| Crystal | Theory | Hirshfeld charge on the W in the first reactant [e] | S-H distance (reacting bond in the second reactant) [Å] | S-H Mayer bond order (reacting bond in the second reactant) | Hirshfeld charge on the S in the second reactant [e] |
|---|---|---|---|---|---|
| gas-phase oxidative addition WCp2 + H2S → WHCp2(SH) | ωB97X-D3(BJ) | 0.20 | 1.34 | 0.99 | -0.13 |